When BiLaBa2O6 (space group C2/m) is calculated with HSE06, the lattice parameter a is 10.67 angstrom, the b is 6.188 angstrom, the c is 6.240 angstrom, the density is 7.073 g cm⁻³, the avg. NN distance rNN is 2.245 angstrom and the angle β between the conventional lattice vectors a and c is 125.1 deg.

When Ge3Si2C (space group I-4m2) (-0.5% biaxial strain in the (001) plane) is calculated with r2SCAN, the lattice parameter a is 3.678 angstrom, the c is 15.87 angstrom, the density is 4.425 g cm⁻³, the avg. NN distance rNN is 2.233 angstrom, the smallest first-neighbour distance of carbon is 2.131 angstrom and the distance from carbon to the furthest atom in its first coordination sphere is 2.131 angstrom.

We ran r2SCAN on Al3P2As (space group I-4m2) (+0.5% biaxial strain in the (001) plane) and found that its lattice parameter a is 3.937 angstrom, its c is 16.53 angstrom, its density is 2.823 g cm⁻³, its avg. NN distance rNN is 2.394 angstrom, its smallest first-neighbour distance of aluminum is 2.384 angstrom and its distance from aluminum to the furthest atom in its first coordination sphere is 2.440 angstrom.

We ran r2SCAN on RhYTe (space group F-43m) (-1.6% biaxial strain in the (111) plane) and found that its lattice parameter a is 6.468 angstrom, its density is 7.847 g cm⁻³, its avg. NN distance rNN is 2.785 angstrom, its smallest first-neighbour distance of tellurium is 2.784 angstrom, its distance from tellurium to the furthest atom in its first coordination sphere is 2.850 angstrom and its strain perpendicular to the (111) plane is 1.508 %.

When Nb2BAs (space group P6_3/mmc) is calculated with r2SCAN, the lattice parameter a is 3.387 angstrom, the c is 12.00 angstrom, the density is 7.564 g cm⁻³ and the avg. NN distance rNN is 2.387 angstrom.

When LaCa2Se3 (space group Immm) is calculated with r2SCAN, the lattice parameter a is 4.216 angstrom, the b is 6.006 angstrom, the c is 12.75 angstrom, the density is 4.689 g cm⁻³ and the avg. NN distance rNN is 2.960 angstrom.

We ran r2SCAN+D3(BJ) on InAl2Te3 (space group C2/m) and found that its lattice parameter a is 18.44 angstrom, its b is 4.141 angstrom, its c is 10.81 angstrom, its density is 4.622 g cm⁻³, its avg. NN distance rNN is 2.631 angstrom and its angle β between the conventional lattice vectors a and c is 106.2 deg.

When GaAl2AsP2 (space group I-4m2) is calculated with HSE06, the lattice parameter a is 3.917 angstrom, the c is 16.63 angstrom, the density is 3.391 g cm⁻³, the avg. NN distance rNN is 2.389 angstrom and the Al–neighbour distance averaged over the 4 closest atoms is 2.408 angstrom.